First-principles data

Compound, System, Method, Hirshfeld charge on Pt [e], Least positive chlorine partial atomic charge (Hirshfeld) [e], Most positive Hirshfeld charge on a single Cl atom [e], q_Hirshfeld(PMe3) [e]
gaseous PtCl2(PMe3), name: dichloro(trimethylphosphine)platinum, ωB97X-D3(BJ), 0.21, -0.33, -0.32, 0.44